DFT results

short-circuited TaN(111)/Pca2_1-Hf0.5Zr0.5O2(001)/TaN(111) heterostructure with each electrode terminated by its Ta plane, 8 cation planes thick, ordered alloy, rock-salt TaN strained to fit the film, abrupt single-domain model, polarization counted from cubic fluorite, with 1/2 O removed and 1/2 F added for each outermost cation at its top interface, polarized toward the top interface, at the interface that the polarization points toward by r²SCAN+rVV10 (remark: not checked against measurements; an electrode reconstructed) => areal density of contacts from the film's O to the electrode's Ta 3.8 per nm², shortest length of contacts from the film's O to the electrode's Ta 2.05 Å, mean length of contacts from the film's O to the electrode's Ta 2.07 Å, areal density of contacts from the film's F to the electrode's Ta 3.8 per nm², shortest length of contacts from the film's F to the electrode's Ta 2.22 Å, mean length of contacts from the film's F to the electrode's Ta 2.26 Å